Relaxed structures from a DFT study of interstitial H in amorphous Sn-Zn oxide (Sn:Zn = 2:1)

They can include metastable forms and reference structures, such as a clean host or a free molecule. Learned potentials proposed many of the starting structures, and made any amorphous part.

A periodic cell (HO95Sn38Zn19, charge +1), relaxed in r2SCAN:
153
Lattice="12.5189 0 0 0 12.5189 0 0 0 12.5189" pbc="T T T"
Sn 4.584 5.646 0.099
O 8.048 2.923 0.337
Sn 4.651 11.959 0.337
O 3.236 0.913 0.544
O 11.096 3.976 0.501
O 8.232 0.31 0.637
O 11.189 0.145 0.734
Sn 7.916 10.797 0.695
O 8.705 5.774 0.76
O 1.456 8.783 0.867
Sn 11.604 2.077 1.046
O 7.538 8.37 1.155
Zn 4.972 2.117 1.272
O 3.102 6.628 1.262
Sn 1.812 12.316 1.602
Zn 12.203 5.263 1.7
Sn 3.446 8.758 1.685
O 3.459 10.872 1.689
O 5.657 5.783 1.798
Zn 9.444 8.765 1.91
O 0.774 1.546 2.046
O 5.534 0.074 2.078
Sn 8.23 1.79 2.066
O 10.124 2.102 2.41
Zn 11.157 11.582 2.364
O 6.52 2.71 2.509
O 0.591 11.071 2.479
O 3.894 3.063 2.587
Zn 9.148 5.498 2.639
Sn 0.443 8.999 2.646
O 11.009 9.597 2.636
O 8.534 10.687 2.566
O 1.183 4.331 2.693
O 12.309 7.076 2.65
Sn 6.811 7.273 2.694
O 5.127 8.579 2.837
Zn 2.36 5.872 3.097
Sn 5.444 4.26 3.205
O 10.835 4.925 3.186
Sn 2.047 2.6 3.259
O 8.888 7.386 3.264
O 2.749 0.568 3.369
O 2.337 8.466 3.352
O 7.158 5.307 3.724
Sn 4.526 12.145 3.702
O 7.874 0.787 3.796
O 3.94 5.277 4.128
Sn 11.849 6.097 4.406
Sn 8.355 11.361 4.443
O 10.539 11.861 4.386
O 6.334 10.821 4.627
O 6.809 7.869 4.662
O 0.324 9.308 4.715
Zn 10.989 9.739 4.734
O 0.136 1.676 4.804
O 1.302 6.318 4.809
Sn 5.219 9.101 4.888
O 3.802 10.695 4.88
O 2.303 3.246 5.17
O 5.734 3.452 5.155
O 5.204 0.658 5.276
O 9.128 9.688 5.3
Sn 6.965 1.64 5.439
O 10.855 7.581 5.403
Sn 8.769 7.682 5.373
Sn 1.8 8.14 5.486
O 3.814 7.801 5.575
O 8.955 5.672 5.659
O 11.767 4.642 5.844
Sn 11.461 0.394 5.874
Sn 7.144 4.902 5.851
O 8.299 3.104 6
Sn 3.86 4.472 5.993
O 8.096 12.447 6.144
Sn 0.487 3.097 6.152
O 5.46 5.867 6.247
Zn 2.19 11.342 6.205
Zn 10.023 4.178 6.492
Zn 5.42 11.52 6.52
O 2.276 9.551 6.82
O 0.494 12.057 6.782
O 5.77 8.976 6.974
O 11.365 2.109 7.074
Zn 11.455 7.935 7.229
O 3.623 12.194 7.332
O 6.457 1.742 7.377
O 0.975 7.333 7.364
Sn 4.564 7.313 7.425
O 8.428 7.568 7.382
O 10.477 11.888 7.418
O 3.832 3.149 7.502
O 1.312 4.037 7.628
O 3.29 5.728 7.569
Zn 4.536 1.416 7.715
O 7.095 4.718 7.906
O 12.117 9.452 8.075
O 6.479 11.441 8.102
Sn 8.494 11.96 8.099
Zn 0.303 5.588 8.248
H 3.273 11.897 8.193
Sn 7.767 2.915 8.313
O 11.044 6.383 8.253
O 9.585 3.933 8.437
Sn 7.301 8.716 8.537
O 9.017 1.334 8.564
Sn 1.537 8.913 8.604
Sn 12.117 11.376 8.641
O 8.742 10.105 8.788
O 3.539 8.32 8.938
Sn 2.837 4.213 9.008
O 5.905 7.148 8.995
Sn 10.813 2.156 9.162
O 1.564 10.912 9.193
Sn 9.502 5.98 9.354
O 4.928 0.869 9.547
O 12.098 3.553 9.478
O 11.955 0.601 9.722
Zn 6.34 5.342 9.656
O 4.712 4.36 9.839
O 1.392 5.325 9.976
O 6.061 9.533 9.983
Sn 5.792 11.594 10.025
O 6.937 2.699 10.166
O 8.683 7.777 10.179
O 2.862 2.566 10.313
O 11.222 10.678 10.348
O 7.719 12.259 10.322
Zn 9.709 9.552 10.509
O 8.077 5.174 10.557
Sn 4.743 8.082 10.6
O 1.354 8.641 10.629
Sn 4.888 2.533 10.726
O 10.654 5.406 10.939
O 9.723 2.376 10.988
O 4.006 11.355 11.026
O 3.445 6.449 11.128
Zn 2.112 10.59 11.055
Sn 12.489 4.393 11.203
Sn 7.902 1.422 11.431
Zn 1.858 1.38 11.47
Zn 11.775 11.99 11.568
O 5.963 6.802 11.666
O 0.415 2.553 12.04
Sn 9.287 4.311 12.037
Zn 7.894 7.177 12.05
Sn 1.808 7.287 12.014
O 5.765 1.196 12.091
O 1.242 12.034 12.108
O 3.801 8.859 12.205
O 6.208 10.843 12.301
O 9.4 9.808 12.446
O 4.768 3.691 12.467
O 0.552 5.831 12.509

A periodic cell (HO95Sn38Zn19, charge +1), relaxed in HSE06:
153
Lattice="12.5189 0 0 0 12.5189 0 0 0 12.5189" pbc="T T T"
Sn 4.612 5.663 0.091
O 8.058 2.914 0.341
Sn 4.65 11.98 0.344
O 11.127 3.936 0.532
O 8.226 0.342 0.636
O 3.241 0.923 0.558
O 11.212 0.154 0.748
Sn 7.916 10.858 0.696
O 8.739 5.725 0.787
O 1.451 8.76 0.849
Sn 11.627 2.065 1.078
Zn 4.984 2.159 1.228
O 3.132 6.641 1.24
O 7.523 8.326 1.167
Sn 3.428 8.769 1.645
O 3.442 10.867 1.627
Sn 1.825 12.316 1.604
Zn 12.218 5.268 1.695
O 5.668 5.778 1.8
Zn 9.412 8.799 1.914
O 5.526 0.054 2.086
O 0.79 1.541 2.073
Sn 8.23 1.797 2.075
O 10.115 2.093 2.403
Zn 11.187 11.598 2.386
O 6.528 2.726 2.486
O 0.613 11.064 2.472
O 3.914 3.077 2.568
O 12.297 7.093 2.635
Sn 0.438 9.001 2.624
O 11.01 9.613 2.622
O 8.475 10.703 2.57
O 1.218 4.327 2.652
Zn 9.148 5.51 2.672
Sn 6.793 7.272 2.699
O 5.096 8.581 2.794
Zn 2.373 5.87 3.081
Sn 2.079 2.617 3.235
Sn 5.456 4.257 3.21
O 10.851 4.954 3.194
O 8.855 7.398 3.285
O 2.329 8.483 3.319
O 2.774 0.584 3.352
Sn 4.535 12.172 3.717
O 7.858 0.802 3.814
O 7.144 5.308 3.751
O 3.94 5.254 4.119
Sn 11.84 6.136 4.395
Sn 8.333 11.381 4.44
O 10.53 11.875 4.412
O 6.751 7.899 4.636
O 6.306 10.824 4.63
O 0.301 9.269 4.689
Zn 10.974 9.753 4.703
O 0.103 1.65 4.833
O 1.286 6.338 4.778
Sn 5.148 9.113 4.816
O 3.769 10.697 4.818
O 2.264 3.25 5.144
O 5.701 3.438 5.146
O 9.11 9.711 5.248
O 5.212 0.654 5.293
O 10.813 7.573 5.416
Sn 8.71 7.733 5.361
Sn 6.964 1.634 5.471
O 3.785 7.789 5.541
Sn 1.783 8.139 5.455
O 8.89 5.744 5.718
O 11.791 4.686 5.845
Sn 11.462 0.38 5.91
Sn 7.132 4.87 5.862
O 8.235 3.102 6.025
Sn 3.851 4.439 5.965
Sn 0.439 3.092 6.139
O 5.447 5.84 6.248
Zn 2.186 11.323 6.231
O 8.071 12.417 6.166
Zn 5.447 11.487 6.514
Zn 10.128 4.684 6.8
O 2.236 9.514 6.808
O 0.467 11.989 6.794
O 5.617 9.048 6.907
O 11.431 2.047 7.13
Zn 11.433 7.908 7.242
O 8.301 7.78 7.325
O 3.651 12.151 7.325
O 6.472 1.697 7.408
O 0.932 7.313 7.369
Sn 4.528 7.281 7.384
O 10.474 11.855 7.435
O 3.818 3.119 7.461
O 3.264 5.692 7.519
O 1.3 3.976 7.626
Zn 4.541 1.398 7.705
O 7.116 4.71 7.907
O 12.092 9.407 8.124
O 6.511 11.318 8.117
Sn 8.522 11.957 8.124
Zn 0.357 5.577 8.232
O 10.932 6.252 8.15
H 3.317 11.86 8.189
Sn 7.803 2.91 8.275
Sn 7.121 8.963 8.352
O 9.596 3.902 8.51
O 9.03 1.32 8.571
Sn 1.519 8.885 8.601
Sn 12.106 11.343 8.661
O 5.907 7.215 8.925
O 3.512 8.263 8.906
O 8.704 10.11 8.857
Sn 2.852 4.176 8.971
Sn 10.825 2.146 9.164
O 1.554 10.87 9.189
O 4.946 0.855 9.538
O 12.1 3.533 9.516
Sn 9.58 6.009 9.541
Zn 6.377 5.388 9.62
O 11.935 0.575 9.723
O 4.738 4.355 9.766
O 1.422 5.278 9.952
O 5.997 9.551 9.97
O 6.957 2.694 10.137
Sn 5.795 11.608 10.06
O 2.905 2.559 10.296
O 7.7 12.289 10.32
O 8.916 7.717 10.382
O 11.233 10.67 10.372
O 8.116 5.147 10.599
Sn 4.738 8.049 10.556
O 1.353 8.594 10.612
Zn 9.745 9.514 10.552
Sn 4.926 2.553 10.685
O 9.731 2.362 11.002
O 10.736 5.363 11.021
O 4.013 11.382 11.043
O 3.461 6.428 11.123
Zn 2.118 10.585 11.051
Sn 0.041 4.348 11.217
Sn 7.907 1.446 11.421
Zn 1.909 1.387 11.488
O 5.977 6.784 11.614
Zn 11.795 12.009 11.569
Sn 1.836 7.274 12.002
O 5.76 1.218 12.074
O 0.455 2.54 12.072
Sn 9.325 4.27 12.079
Zn 7.932 7.145 12.09
O 1.263 12.034 12.121
O 3.792 8.826 12.162
O 6.218 10.886 12.299
O 4.781 3.722 12.418
O 0.609 5.803 12.494
O 9.383 9.845 12.497

A periodic cell (HO95Sn38Zn19, charge -1), relaxed in r2SCAN:
153
Lattice="12.5189 0 0 0 12.5189 0 0 0 12.5189" pbc="T T T"
O 4.742 3.739 0.019
O 0.547 5.752 0.049
Sn 4.618 5.706 0.089
O 6.072 10.548 0.148
Sn 4.704 11.97 0.247
O 7.952 2.856 0.293
O 8.134 0.237 0.548
O 3.218 0.909 0.512
O 11.059 3.942 0.569
O 11.138 0.121 0.745
Sn 7.882 10.713 0.747
O 8.704 5.687 0.816
O 1.426 8.704 0.831
Sn 11.537 2.043 1.077
O 3.13 6.643 1.24
O 7.635 8.305 1.21
Zn 4.815 2.105 1.318
Sn 3.452 8.785 1.621
O 3.444 10.902 1.646
Sn 1.781 12.315 1.58
Zn 12.187 5.212 1.758
O 5.683 5.733 1.799
Zn 9.48 8.69 1.922
O 5.473 0.15 2.044
Sn 8.112 1.713 2.003
O 0.727 1.554 2.052
Zn 11.075 11.482 2.32
O 9.996 2.083 2.368
O 0.544 11.019 2.369
O 6.446 2.692 2.487
Sn 0.457 8.936 2.624
O 11.026 9.498 2.64
O 8.716 10.805 2.55
O 3.789 3.05 2.673
Zn 9.219 5.427 2.681
O 12.378 6.989 2.724
Sn 6.857 7.175 2.696
O 1.141 4.351 2.835
O 5.157 8.507 2.752
Zn 2.375 5.89 3.116
Sn 5.4 4.218 3.229
O 2.678 0.55 3.348
O 10.869 4.851 3.303
O 8.931 7.305 3.296
O 2.372 8.511 3.309
Sn 1.917 2.568 3.412
Sn 4.446 12.147 3.629
O 7.166 5.246 3.74
O 7.842 0.779 3.775
O 3.974 5.331 4.139
O 10.601 11.849 4.415
Sn 11.994 5.95 4.512
Sn 8.426 11.377 4.459
O 6.841 7.822 4.635
O 6.476 10.765 4.596
O 0.334 9.307 4.677
Zn 11.025 9.717 4.734
Sn 5.27 9.074 4.765
O 3.943 10.622 4.786
O 0.225 1.695 4.871
O 1.416 6.387 4.864
O 5.181 0.647 5.199
O 5.74 3.443 5.18
O 2.36 3.288 5.253
O 9.186 9.657 5.274
Sn 6.949 1.617 5.434
O 10.905 7.486 5.408
Sn 8.816 7.647 5.386
Sn 1.845 8.271 5.484
O 3.822 7.851 5.56
O 8.959 5.65 5.774
Sn 11.525 0.383 5.9
Sn 7.138 4.893 5.86
O 11.908 4.504 5.961
Sn 3.817 4.575 6.031
O 8.186 0.001 6.126
O 8.283 3.082 6.053
O 5.474 5.91 6.253
Zn 5.409 11.45 6.332
Sn 0.706 2.882 6.5
Zn 10.107 4.059 6.481
O 5.736 9.007 6.876
O 2.259 9.635 6.888
O 0.437 11.985 6.947
O 11.258 2.08 7.084
Zn 11.431 7.939 7.205
O 0.96 7.371 7.333
H 1.536 1.646 7.431
O 6.437 1.657 7.388
Sn 4.59 7.398 7.42
O 8.376 7.734 7.374
Zn 2.279 11.529 7.362
O 10.436 11.853 7.421
Zn 4.43 1.478 7.64
O 3.908 3.284 7.571
O 1.444 4.315 7.647
O 3.357 5.852 7.641
O 4.1 12.002 7.706
O 7.054 4.703 7.912
O 6.621 11.223 7.871
Sn 8.498 11.976 8.115
Zn 0.256 5.647 8.231
O 12.05 9.397 8.165
Sn 7.731 2.9 8.295
O 11.021 6.413 8.296
Sn 7.199 9.002 8.376
O 9.567 3.92 8.473
O 8.977 1.33 8.643
Sn 1.498 8.866 8.62
Sn 11.986 11.323 8.701
O 8.785 10.136 8.902
O 5.961 7.287 8.997
O 3.535 8.377 8.951
Sn 2.863 4.376 9.082
Sn 10.779 2.172 9.185
O 1.506 10.899 9.211
O 12.174 3.501 9.441
Sn 9.523 5.971 9.434
O 4.774 1.128 9.533
Sn 5.393 11.736 9.495
Zn 6.373 5.45 9.601
O 11.834 0.565 9.764
O 4.733 4.516 9.936
O 5.937 9.716 9.882
O 1.341 5.454 10.066
O 7.374 12.31 10.145
O 6.908 2.76 10.16
O 2.816 2.784 10.445
O 8.88 7.705 10.362
O 11.24 10.622 10.446
O 8.056 5.187 10.609
Sn 4.768 8.196 10.598
O 1.289 8.609 10.624
Zn 9.75 9.463 10.567
Sn 4.871 2.667 10.782
O 3.987 11.431 10.949
O 9.68 2.342 11.013
O 10.659 5.275 10.965
O 3.48 6.517 11.121
Zn 2.13 10.549 11.086
Sn 12.5 4.346 11.205
Sn 7.784 1.36 11.353
Zn 1.882 1.427 11.499
Zn 11.774 12.014 11.588
O 5.974 6.946 11.726
O 0.343 2.502 12.032
Sn 1.763 7.21 11.958
O 5.715 1.23 12.087
Sn 9.249 4.223 12.069
Zn 7.963 7.137 12.07
O 3.705 8.973 12.126
O 1.238 12.039 12.08
O 9.408 9.808 12.487

A periodic cell (HO95Sn38Zn19, charge -1), relaxed in HSE06:
153
Lattice="12.5189 0 0 0 12.5189 0 0 0 12.5189" pbc="T T T"
O 0.568 5.782 0.002
Sn 4.623 5.723 0.098
O 6.072 10.589 0.141
O 7.981 2.843 0.299
Sn 4.698 11.989 0.255
O 3.227 0.917 0.523
O 8.139 0.26 0.564
O 11.068 3.93 0.589
O 11.183 0.15 0.785
O 8.726 5.659 0.789
O 1.436 8.725 0.844
Sn 7.864 10.762 0.752
Sn 11.575 2.065 1.115
O 3.147 6.673 1.235
O 7.61 8.257 1.219
Zn 4.908 2.132 1.281
Sn 3.456 8.808 1.625
O 3.444 10.907 1.614
Sn 1.808 12.326 1.589
Zn 12.239 5.243 1.74
O 5.679 5.744 1.804
Sn 8.15 1.727 2.019
Zn 9.441 8.762 1.953
O 5.474 0.149 2.05
O 0.765 1.572 2.075
O 10.022 2.081 2.383
O 0.6 11.034 2.409
Zn 11.164 11.538 2.387
O 6.501 2.723 2.483
O 3.868 3.07 2.624
Zn 9.299 5.504 2.619
Sn 0.463 8.95 2.632
O 11.043 9.545 2.625
O 8.62 10.75 2.574
O 1.229 4.367 2.729
O 12.371 7.019 2.728
Sn 6.846 7.181 2.716
O 5.142 8.517 2.759
Zn 2.386 5.94 3.124
Sn 5.439 4.233 3.233
O 2.721 0.591 3.331
Sn 2.019 2.624 3.317
O 10.912 4.885 3.283
O 8.922 7.324 3.309
O 2.37 8.503 3.301
Sn 4.468 12.184 3.646
O 7.851 0.78 3.784
O 7.133 5.289 3.766
O 3.968 5.293 4.136
O 10.575 11.841 4.443
Sn 11.969 5.989 4.522
Sn 8.408 11.37 4.471
O 6.823 7.853 4.631
O 6.463 10.769 4.636
O 0.328 9.286 4.678
Zn 11.014 9.72 4.714
Sn 5.246 9.087 4.761
O 3.941 10.643 4.751
O 0.11 1.639 4.892
O 1.387 6.399 4.859
O 5.206 0.659 5.21
O 2.328 3.273 5.186
O 5.757 3.435 5.167
O 9.175 9.654 5.251
Sn 6.976 1.616 5.448
O 10.881 7.491 5.428
Sn 8.789 7.661 5.388
Sn 1.826 8.266 5.498
O 3.802 7.859 5.553
O 8.925 5.676 5.793
O 11.89 4.5 5.923
Sn 7.128 4.886 5.87
Sn 11.485 0.364 5.952
O 8.283 3.091 6.049
Sn 3.808 4.546 6.004
O 8.18 12.507 6.14
O 5.46 5.89 6.25
Zn 5.395 11.448 6.343
Sn 0.673 2.851 6.435
Zn 10.1 4.083 6.501
O 5.676 9.012 6.869
O 2.233 9.623 6.897
O 0.392 11.956 6.987
O 11.241 2.065 7.124
Zn 11.404 7.92 7.242
H 1.524 1.616 7.342
O 0.947 7.372 7.337
O 8.337 7.81 7.347
O 6.456 1.672 7.386
Sn 4.568 7.366 7.399
Zn 2.254 11.52 7.381
O 3.875 3.247 7.513
O 10.408 11.828 7.461
Zn 4.455 1.46 7.631
O 1.417 4.253 7.611
O 3.331 5.814 7.586
O 4.089 11.99 7.723
O 7.05 4.685 7.907
O 6.609 11.225 7.888
Sn 8.482 11.971 8.139
Zn 0.28 5.629 8.21
O 12.039 9.375 8.205
Sn 7.741 2.901 8.306
O 11.009 6.361 8.287
Sn 7.14 9.038 8.34
O 9.566 3.905 8.486
Sn 1.486 8.855 8.628
O 8.962 1.318 8.654
Sn 11.966 11.3 8.732
O 3.51 8.314 8.934
O 8.721 10.135 8.942
Sn 2.851 4.324 9.028
O 5.945 7.29 8.967
Sn 10.773 2.154 9.189
O 1.489 10.877 9.223
O 4.8 1.126 9.527
O 12.168 3.457 9.476
Sn 9.568 5.941 9.488
Sn 5.381 11.736 9.511
Zn 6.381 5.452 9.599
O 11.804 0.543 9.778
O 4.724 4.49 9.854
O 5.876 9.706 9.856
O 1.364 5.39 10.015
O 6.909 2.755 10.16
O 7.353 12.317 10.166
O 2.834 2.759 10.414
O 8.955 7.654 10.411
O 11.229 10.617 10.475
O 8.086 5.15 10.6
Sn 4.748 8.161 10.571
O 1.31 8.594 10.627
Zn 9.733 9.454 10.589
Sn 4.876 2.681 10.751
O 9.663 2.328 11.004
O 10.695 5.234 10.987
O 3.988 11.447 10.966
O 3.472 6.495 11.134
Zn 2.124 10.57 11.087
Sn 0.025 4.339 11.193
Sn 7.776 1.369 11.358
Zn 1.898 1.441 11.517
Zn 11.773 12.022 11.609
O 5.97 6.911 11.675
Sn 1.801 7.245 11.991
O 5.709 1.247 12.082
O 0.383 2.536 12.075
Sn 9.276 4.192 12.068
Zn 7.969 7.119 12.088
O 3.718 8.928 12.125
O 1.243 12.049 12.107
O 4.764 3.771 12.488
O 9.355 9.817 12.509

A periodic cell (HO95Sn38Zn19, charge +1), relaxed in r2SCAN:
153
Lattice="12.5189 0 0 0 12.5189 0 0 0 12.5189" pbc="T T T"
O 4.777 3.798 0.022
O 0.581 5.761 0.035
Sn 4.61 5.754 0.131
O 6.065 10.575 0.081
Sn 4.708 11.992 0.239
O 7.934 2.856 0.28
O 8.118 0.233 0.525
O 3.231 0.919 0.53
O 11.073 3.938 0.542
Sn 7.863 10.698 0.744
O 11.152 0.125 0.766
O 8.67 5.693 0.837
O 1.431 8.782 0.839
Sn 11.553 2.044 1.082
O 7.626 8.358 1.194
Zn 4.892 2.098 1.309
O 3.124 6.704 1.267
Sn 3.444 8.831 1.621
Sn 1.803 12.312 1.604
Zn 12.185 5.23 1.728
O 3.469 10.919 1.65
O 5.685 5.78 1.824
Zn 9.505 8.706 1.896
O 5.496 0.151 2.044
Sn 8.127 1.704 1.989
O 0.748 1.553 2.058
O 10.001 2.105 2.358
O 0.552 11.066 2.434
Zn 11.074 11.527 2.365
O 6.477 2.701 2.491
O 8.7 10.82 2.541
O 3.844 3.085 2.6
O 12.354 7.065 2.637
Sn 0.45 9.007 2.63
O 1.174 4.353 2.747
Zn 9.136 5.403 2.727
Sn 6.855 7.232 2.679
O 5.145 8.547 2.741
O 11.015 9.543 2.658
Zn 2.364 5.901 3.111
Sn 5.432 4.238 3.21
O 10.863 4.923 3.236
O 2.736 0.579 3.342
Sn 2.01 2.599 3.29
O 8.905 7.341 3.288
O 2.363 8.563 3.319
Sn 4.488 12.132 3.647
O 7.183 5.236 3.745
O 7.826 0.766 3.762
O 3.95 5.293 4.118
Sn 11.903 6.12 4.411
Sn 8.404 11.378 4.437
O 10.614 11.841 4.446
O 6.789 7.816 4.632
O 6.427 10.777 4.564
O 0.3 9.296 4.696
Zn 10.99 9.737 4.747
O 1.343 6.402 4.812
Sn 5.212 9.054 4.771
O 3.914 10.632 4.824
O 0.177 1.634 4.855
O 2.278 3.26 5.198
O 5.681 3.424 5.166
O 5.169 0.647 5.265
O 9.135 9.691 5.294
Sn 6.976 1.595 5.433
O 10.841 7.552 5.42
Sn 8.751 7.701 5.375
Sn 1.827 8.257 5.449
O 3.789 7.791 5.542
O 8.91 5.706 5.734
Sn 7.128 4.859 5.848
O 11.82 4.688 5.89
Sn 11.557 0.332 5.955
O 8.223 3.074 6.048
Sn 3.841 4.48 5.977
O 8.211 12.501 6.118
Sn 0.453 3.08 6.191
O 5.448 5.853 6.26
Zn 5.42 11.365 6.335
Zn 10.143 4.667 6.823
O 5.673 8.962 6.878
O 2.231 9.545 6.907
O 11.421 2.042 7.146
O 0.547 12.106 7.055
Zn 11.41 7.896 7.246
Zn 4.524 1.389 7.367
O 6.477 1.58 7.41
O 0.89 7.274 7.38
Sn 4.533 7.307 7.405
O 8.366 7.741 7.368
Zn 2.328 11.411 7.385
O 10.497 11.816 7.44
O 3.853 3.14 7.493
O 3.256 5.719 7.555
O 1.306 3.981 7.681
O 4.135 11.955 7.743
O 6.653 11.155 7.847
O 7.075 4.681 7.897
O 12.052 9.39 8.145
Sn 8.536 11.94 8.085
Sn 7.777 2.873 8.242
O 10.91 6.239 8.161
Zn 0.303 5.56 8.262
Sn 7.177 8.975 8.36
O 9.558 3.898 8.526
O 9.017 1.293 8.625
Sn 1.461 8.782 8.641
Sn 12.05 11.313 8.748
O 3.486 8.263 8.937
O 8.771 10.121 8.922
Sn 2.836 4.227 9.006
O 5.92 7.241 8.978
Sn 10.806 2.137 9.201
O 1.552 10.818 9.243
O 4.727 1.14 9.479
O 12.078 3.553 9.506
Sn 9.514 6.004 9.525
Sn 5.458 11.639 9.487
H 3.788 0.95 9.644
Zn 6.378 5.42 9.561
O 11.879 0.553 9.812
O 4.702 4.498 9.841
O 5.914 9.656 9.871
O 1.381 5.327 9.998
O 6.892 2.719 10.103
O 7.329 12.331 10.104
O 2.88 2.643 10.405
O 8.859 7.729 10.377
O 11.275 10.599 10.464
O 8.029 5.185 10.636
Sn 4.729 8.141 10.574
O 1.211 8.536 10.628
Zn 9.744 9.492 10.581
Sn 4.928 2.755 10.811
O 3.999 11.535 10.9
O 9.67 2.332 11.011
O 10.655 5.354 11.032
Zn 2.153 10.492 11.13
Sn 12.495 4.352 11.239
O 3.453 6.497 11.159
Sn 7.803 1.363 11.337
Zn 1.876 1.409 11.566
Zn 11.79 11.974 11.633
O 5.952 6.978 11.748
O 5.702 1.264 12.05
Sn 1.77 7.255 12.018
O 0.377 2.512 12.057
Sn 9.241 4.233 12.096
Zn 7.94 7.142 12.089
O 3.642 9.012 12.067
O 1.266 12.001 12.112
O 9.417 9.826 12.493

A periodic cell (HO95Sn38Zn19, charge +1), relaxed in HSE06:
153
Lattice="12.5189 0 0 0 12.5189 0 0 0 12.5189" pbc="T T T"
O 4.742 3.82 0.009
O 0.576 5.767 0.05
Sn 4.611 5.765 0.129
O 6.024 10.582 0.203
O 7.943 2.884 0.261
Sn 4.697 12.026 0.251
O 3.214 0.93 0.54
O 11.086 3.929 0.514
O 8.111 0.307 0.572
O 11.15 0.148 0.736
Sn 7.837 10.817 0.728
O 8.686 5.665 0.776
O 1.46 8.785 0.825
Sn 11.557 2.047 1.076
Zn 4.872 2.128 1.32
O 3.136 6.728 1.26
O 7.597 8.302 1.252
Sn 3.491 8.855 1.581
O 3.449 10.933 1.625
Sn 1.798 12.333 1.575
Zn 12.234 5.238 1.756
O 5.666 5.776 1.822
Zn 9.416 8.789 1.945
O 0.745 1.571 2.05
Sn 8.134 1.784 1.997
O 5.441 0.176 2.071
O 10.01 2.146 2.341
Zn 11.109 11.547 2.344
O 0.556 11.077 2.375
O 6.478 2.742 2.501
O 8.644 10.785 2.536
O 3.824 3.076 2.641
Zn 9.276 5.521 2.602
Sn 0.44 9.029 2.563
O 11.014 9.555 2.61
O 12.436 7.078 2.674
Sn 6.839 7.196 2.732
O 1.188 4.354 2.795
O 5.142 8.538 2.759
Sn 5.399 4.255 3.218
Zn 2.36 5.9 3.151
O 2.693 0.574 3.345
Sn 1.987 2.587 3.331
O 10.923 4.979 3.258
O 8.91 7.339 3.317
O 2.378 8.635 3.255
Sn 4.432 12.146 3.65
O 7.823 0.769 3.726
O 7.098 5.285 3.774
O 3.941 5.307 4.141
Sn 8.408 11.383 4.407
O 10.65 11.863 4.416
Sn 11.95 6.161 4.456
O 0.323 9.356 4.618
O 6.442 10.789 4.609
O 6.82 7.854 4.65
Zn 11.003 9.74 4.719
O 0.254 1.656 4.84
Sn 5.263 9.088 4.767
O 3.91 10.617 4.794
O 1.362 6.521 4.887
O 5.158 0.64 5.237
O 2.274 3.306 5.214
O 5.643 3.43 5.158
Sn 1.937 8.409 5.259
O 9.149 9.699 5.253
Sn 6.947 1.599 5.372
O 10.861 7.565 5.445
Sn 8.766 7.707 5.394
O 3.84 7.827 5.501
Sn 7.114 4.845 5.837
O 8.877 5.722 5.752
Sn 11.651 0.31 5.907
O 11.831 4.698 5.905
O 8.183 3.055 5.952
Sn 3.86 4.477 5.988
O 8.216 12.493 6.067
Sn 0.462 3.097 6.194
O 5.449 5.851 6.291
Zn 5.462 11.396 6.358
Zn 10.107 4.665 6.825
O 5.641 8.999 6.889
O 2.17 9.422 6.915
O 0.599 12.052 7.016
O 11.475 1.98 7.104
O 6.477 1.551 7.348
Zn 11.453 7.801 7.296
Zn 4.524 1.377 7.394
Sn 4.503 7.313 7.384
O 8.337 7.8 7.365
Zn 2.371 11.303 7.412
O 10.559 11.786 7.36
O 3.855 3.133 7.487
O 3.248 5.699 7.542
O 0.756 7.087 7.705
O 1.278 3.856 7.766
O 4.155 11.933 7.759
O 7.085 4.59 7.858
O 6.687 11.198 7.889
Sn 8.621 11.87 7.96
O 12.05 9.375 8.124
Sn 7.779 2.786 8.209
O 10.75 6.171 8.165
Sn 7.132 9.007 8.342
O 9.572 3.658 8.397
Zn 0.196 5.38 8.433
O 8.965 1.146 8.699
Sn 1.414 8.685 8.674
Sn 12.082 11.29 8.707
O 5.907 7.242 8.948
O 3.474 8.237 8.928
O 8.761 10.119 8.897
Sn 2.849 4.198 8.998
Sn 10.781 2.116 9.141
O 1.555 10.749 9.225
O 4.769 1.128 9.483
O 11.954 3.612 9.549
Zn 6.386 5.396 9.469
Sn 5.492 11.646 9.537
Sn 9.519 6.178 9.639
O 11.89 0.562 9.731
H 3.832 0.956 9.655
O 4.709 4.487 9.829
O 5.892 9.645 9.861
O 6.893 2.687 10.08
O 1.427 5.193 10.092
O 7.263 12.249 10.341
O 2.926 2.597 10.377
O 11.28 10.639 10.431
O 8.071 5.164 10.539
O 8.832 7.815 10.484
Sn 4.721 8.113 10.549
Zn 9.704 9.605 10.607
O 1.231 8.518 10.666
Sn 4.941 2.762 10.813
O 4.015 11.55 10.921
O 9.653 2.331 10.986
O 10.669 5.412 11.064
Zn 2.163 10.483 11.118
O 3.45 6.504 11.17
Sn 7.797 1.373 11.341
Sn 12.492 4.327 11.287
Zn 1.898 1.416 11.549
Zn 11.816 12.029 11.582
O 5.942 6.959 11.72
O 0.375 2.489 12.047
Sn 9.256 4.218 12.03
Sn 1.782 7.239 12.046
O 5.676 1.308 12.088
O 3.685 9.008 12.055
O 1.274 12.013 12.09
Zn 7.899 7.179 12.16
O 9.341 9.892 12.504
